{"compound": "Sn5Si3", "space_group": "Pm", "method": "r²SCAN", "mean distance from the Sn site to its 4 nearest neighbours [Å]": 2.688}
{"compound": "MgSnO3", "space_group": "P2_1/m", "method": "HSE06+D3", "mean distance from the Sn site to its 4 nearest neighbours [Å]": 1.960}
{"compound": "Sn2Ge2PAs3", "space_group": "C2", "method": "PBEsol", "mean distance from the Sn site to its 4 nearest neighbours [Å]": 2.828}
{"compound": "Ba2InSn3", "space_group": "Cm", "method": "PBEsol", "mean distance from the Sn site to its 4 nearest neighbours [Å]": 3.089}
{"compound": "Ga3SnCN3", "space_group": "Pm", "method": "r²SCAN", "mean distance from the Sn site to its 4 nearest neighbours [Å]": 2.079}
{"compound": "Ge5Sn", "space_group": "P2_1", "method": "PBEsol", "mean distance from the Sn site to its 4 nearest neighbours [Å]": 2.667}
{"compound": "Cu2ZnSnSeSTe2", "space_group": "Cm", "method": "r²SCAN", "mean distance from the Sn site to its 4 nearest neighbours [Å]": 2.663}
{"compound": "SnS2", "space_group": "P21/c", "method": "r2SCAN+D3(BJ)", "mean distance from the Sn site to its 4 nearest neighbours [Å]": 2.415}
{"compound": "MgCdHgSnO4", "space_group": "Cm", "method": "r²SCAN", "mean distance from the Sn site to its 4 nearest neighbours [Å]": 2.058}
{"compound": "Sn3Zn3Te5Se", "space_group": "Cm", "method": "r2SCAN+rVV10", "mean distance from the Sn site to its 4 nearest neighbours [Å]": 2.867}
{"compound": "SnSi2", "space_group": "C2/m", "method": "r²SCAN", "mean distance from the Sn site to its 4 nearest neighbours [Å]": 2.642}
{"compound": "SnCO2Cl", "space_group": "C2/m", "method": "r²SCAN", "mean distance from the Sn site to its 4 nearest neighbours [Å]": 2.536}